## RhRu₅ (space group C2/m, monoclinic)
DFT (PBEsol) results
average DOS within approximately ±0.2 eV of the Fermi level: 1.029 states/eV per atom

## In₃Ni₂ (space group P-3m1, trigonal)
DFT (PBEsol) results
average DOS within approximately ±0.2 eV of the Fermi level: 0.330 states/eV per atom

## Ru₂PAs (space group Pmn2₁, orthorhombic), (010) surface plane, film thickness 5.6 Å
WC results
average DOS within approximately ±0.2 eV of the Fermi level: 1.107 states/eV per atom

## TiCo2Al (space group P4/mmm), (110) surface, 6.2 Å film
DFT (PBEsol) results
remark: doubtful
average DOS within approximately ±0.2 eV of the Fermi level: 0.590 states/eV per atom

## SnCa (space group Cmcm, orthorhombic)
DFT (PBEsol) results
average DOS within approximately ±0.2 eV of the Fermi level: 0.504 states/eV per atom

## Hf3As2S3 (space group P-62m), (10-10) surface, 12.3 Å film
DFT (PBEsol) results
remark: doubtful
average DOS within approximately ±0.2 eV of the Fermi level: 0.134 states/eV per atom

## MnP-type IrSi (space group Pnma, orthorhombic)
DFT (PBE) results
average DOS within approximately ±0.2 eV of the Fermi level: 0.396 states/eV per atom

## L12 TiZn3 (space group Pm-3m), (111) surface, 6.7 Å film
LDA (VWN) results
average DOS within approximately ±0.2 eV of the Fermi level: 0.909 states/eV per atom

## AgZrGe (space group I4/mmm, tetragonal)
DFT (PBE) results
average DOS within approximately ±0.2 eV of the Fermi level: 0.285 states/eV per atom

## PtIrSi₂ (space group P2₁/m, monoclinic), (010) surface plane, film thickness 3.6 Å
PW91 results
average DOS within approximately ±0.2 eV of the Fermi level: 0.508 states/eV per atom

## MoCoGe₂ (space group P2₁, monoclinic), (100) surface plane, film thickness 4.8 Å
DFT (PBEsol) results
average DOS within approximately ±0.2 eV of the Fermi level: 1.043 states/eV per atom

## Sn₈CuAu (space group C222, orthorhombic), (010) surface plane, film thickness 17.7 Å
RPBE results
average DOS within approximately ±0.2 eV of the Fermi level: 0.537 states/eV per atom

## NbSi₂, slab model of the (0001) surface, ca. 13 Å thick, outermost niobium exchanged for hafnium
vdW-DF2 results
average DOS within approximately ±0.2 eV of the Fermi level: 0.572 states/eV per atom

## CuCo (space group P-6m2, hexagonal), (11-20) surface plane, film thickness 6.1 Å
DFT (PBEsol) results
average DOS within approximately ±0.2 eV of the Fermi level: 1.127 states/eV per atom
largest local magnetic moment (spin contribution): 1.871 Bohr magnetons

## Pb₂Al₂La (space group P-3m1, trigonal), (10-11) surface plane, film thickness 3.6 Å
DFT (PBE) results
average DOS within approximately ±0.2 eV of the Fermi level: 0.896 states/eV per atom

## PdTiSi₂ (space group P2₁/m, monoclinic), (010) surface plane, film thickness 3.5 Å
DFT (PBEsol) results
average DOS within approximately ±0.2 eV of the Fermi level: 0.783 states/eV per atom